Computed values

H2O adsorbed on a full inhibitor layer of octylphosphonic acid (bound by OctPO3H2 + OH* → PC8H18O3* + H2O; 4.1 per nm²) on a-SiO2 with a surface OH coverage of 4.1 per nm² (1.45 nm² cell) was studied in transition-state theory on rev-vdW-DF2//r2SCAN+rVV10 (remark: r2SCAN+rVV10 missed its lab check on layers' densities and losses; one patch of a glass that a learned potential made; the reference surface relaxed to a lower form; the slab has a lower form), where its E_a(molecular desorption, 250 °C) in the Arrhenius rate law equals 0.77 eV, its log10[k_des,mol (s⁻¹)] at 150 °C equals 8.2, its log10[k_des,mol (s⁻¹)] at 250 °C equals 10.0, its log10[k_des,mol (s⁻¹)] at 350 °C equals 11.2 and its log10[k_des,mol (s⁻¹)] at 450 °C equals 12.0.

Tricarbonyl(trimethylenemethane)ruthenium adsorbed on a full inhibitor layer of benzenethiol (bound by PhSH → C6H5S* + ½ H2; 1.9 per nm²) on Ru (0001), bare (1.57 nm² cell) was studied in transition-state theory on optB88-vdW//r2SCAN+rVV10 (remark: not checked against measurements; with estimated vibrations), where its E_a(molecular desorption, 250 °C) in the Arrhenius rate law equals 0.57 eV, its log10[k_des,mol (s⁻¹)] at 150 °C equals 10.7, its log10[k_des,mol (s⁻¹)] at 250 °C equals 12.0 and its log10[k_des,mol (s⁻¹)] at 350 °C equals 12.9.

HfCl4 adsorbed on a full inhibitor layer of aniline (bound by aniline → C6H6N* + H*; 1.7 per nm²), less one molecule per cell, on adsorbate-free amorphous HfO2 (1.19 nm² cell) was studied in transition-state theory on HSE06-D3(BJ)//r2SCAN+rVV10 (remark: not checked against measurements; one patch of a glass that a learned potential made; the reference layer relaxed to a lower form; with estimated vibrations), where its E_a(molecular desorption, 250 °C) in the Arrhenius rate law equals 3.19 eV, its log10[k_des,mol (s⁻¹)] at 150 °C equals -20.9, its log10[k_des,mol (s⁻¹)] at 250 °C equals -13.6 and its log10[k_des,mol (s⁻¹)] at 350 °C equals -8.7.

Within transition-state theory on r2SCAN+rVV10, dicarbonyl(cyclopentadienyl)(ethyl)ruthenium adsorbed on a full inhibitor layer of bis(dimethylamino)dimethylsilane (bound by SiMe2(NMe2)2 → SiC4H12N* + C2H6N*; 1.1 per nm²), less one molecule per cell, on TiN(100) (clean surface) (1.78 nm² cell) (remark: not checked against measurements; with estimated vibrations) is found to have an E_a(molecular desorption, 250 °C) in the Arrhenius rate law of 1.12 eV, a log10 of the desorption prefactor of the molecularly adsorbed species in s⁻¹ at 250 °C of 19.0, a log10[k_des,mol (s⁻¹)] at 150 °C of 5.7, a log10[k_des,mol (s⁻¹)] at 250 °C of 8.3 and a log10[k_des,mol (s⁻¹)] at 350 °C of 10.0.

Within transition-state theory on optB88-vdW//r2SCAN+rVV10, triisobutylaluminium adsorbed on a full inhibitor layer of (dimethylamino)trimethylsilane (bound by SiMe3(NMe2) → SiC5H14N* + ½ H2; 2.0 per nm²), less one molecule per cell, on bare W(110) (1.48 nm² cell) (remark: not checked against measurements; with estimated vibrations) is found to have an E_a(molecular desorption, 250 °C) in the Arrhenius rate law of 1.97 eV, a log10[k_des,mol (s⁻¹)] at 150 °C of -2.7, a log10[k_des,mol (s⁻¹)] at 250 °C of 1.8 and a log10[k_des,mol (s⁻¹)] at 350 °C of 4.8.